Ge(110):H (1 H per top Ge), etch step (*Ge)(*GeH)Ge(OH)2 + H2O(g) → (*Ge)Ge(OH)3 + *GeH2 (H2O breaking the Ge-Ge chain bond; once the site has reacted with 1 H2O), A_cell = 1.36 nm² / r2SCAN+rVV10 (remark: not checked against measurements) / energy of adsorption before reaction (negative = favourable) -0.49 eV / product energy minus the sum of the isolated reactant energies 0.44 eV
α-cristobalite SiO2(101) with a single-silanol density of 4.9 nm⁻², reaction O-SiH2Me* + NH3 → O-SiHMe(NH2)* + H2 (co-reactant's ligand exchange; following O-H* + SiH3Me → O-SiH2Me* + H2; the grafted Si is bonded to one O of the surface), A_cell = 1.63 nm² / HSE06-D3(BJ)//r2SCAN+rVV10 (remark: not checked against measurements) / pre-reaction adsorption energy (negative = energetically favorable) -0.75 eV / net energy change from isolated reactants to isolated products -0.84 eV / ΔE_rxn from separated reactants to products still adsorbed on the surface -0.92 eV / ΔE for desorption of the volatile product 0.07 eV